DFT results

* trigonal LiI (P3̄m1), +0.5% uniaxial deformation along [11̄00]: HSE06+D3 average strain perpendicular to the loading direction -0.240 %
* tetragonal ordered Sr₀.₂₅Ca₀.₇₅S (P4/mmm), +0.75% uniaxial deformation along [110]: r2SCAN meta-GGA average strain perpendicular to the loading direction -0.110 %
* trigonal AlAsSiSe (P3m1), -1% uniaxial deformation along [112̄0]: HSE06+D3 average strain perpendicular to the loading direction 0.246 %
* rhombohedral Hf₂CrMn₃ (R3̄m), -1.5% uniaxial deformation along [11̄00]: r2SCAN meta-GGA (remark: doubtful) average strain perpendicular to the loading direction 0.166 %